We ran HSE06 on MnPt5 (Amm2) (remark: doubtful: it includes the strain energy of another functional's geometry) and found that its formation energy is -0.3 eV atom⁻¹.
When RbZn2I5 (C2) is calculated with HSE06, the formation energy is -1.0 eV atom⁻¹.
We ran r²SCAN+SOC on LaPdPtGe2 (I-4m2) and found that its formation energy is -0.9 eV atom⁻¹.
We ran SCAN on La2V2C3 (C2/m) (remark: doubtful: it includes the strain energy of another functional's geometry) and found that its formation energy is -0.4 eV atom⁻¹.
We ran PBEsol on Hf2Al2C3 (C2/m) and found that its formation energy is -0.4 eV atom⁻¹.
We ran r²SCAN on Ag2CuSiO4 (I-4) and found that its formation energy is -1.3 eV atom⁻¹.
We ran PET-OMat-S (machine-learned potential) on Zr2MnIn (P4/mmm) and found that its formation energy is -0.2 eV atom⁻¹.
When LaAu2Si2 (P4/nmm) is calculated with BEEF-vdW, the formation energy is -0.5 eV atom⁻¹.